Simulation summary

AuPd2Te6 in #162 by r2SCAN -> theoretical band gap 0.0 eV
Ti2W2N3 in I4/mmm by r2SCAN -> lattice constant a 4.249 Å, lattice constant c 8.318 Å, density 11.18 g/cm³, mean distance to the nearest neighbour 2.099 Å
Lu5Se4O in #139 by r2SCAN+D3(BJ) -> density of states within about 0.2 eV of the Fermi level 0.381 states/eV per atom
Ni4CoW3 in #123 by OFR2 -> density of states within about 0.2 eV of the Fermi level 0.867 states/eV per atom, spin polarisation near the Fermi level -27.06 %, largest spin moment on one atom 1.820 μB
La2CaO4 in #227 by r2SCAN -> theoretical smallest direct gap 4.404 eV
CrIBr2 in #5, no spin by rVV10 -> volume 27 Å³/atom
VKCl6 in #216, +2% uniaxial strain along [111] by SevenNet-0 (machine-learned potential) -> volume 31 Å³/atom
C2As2F12N2Te4 in #14, at 8 GPa by rVV10 -> volume 15 Å³/atom
AlPdAg5 in #1 by EAM (force field) -> volume 17 Å³/atom
Mn2MoS2Se4 in P3m1 by r2SCAN+rVV10 -> net moment 0.7 μB/atom
Fe2Y2O5 in #84 by PBEsol -> bulk modulus 171 GPa
BaSe in P63/mmc by HSE06 -> theoretical band gap 3.2 eV; vs observed: BaSe (NaCl structure, Fm-3m): band gap = 3.42 eV (2 K, indirect, X-Gamma)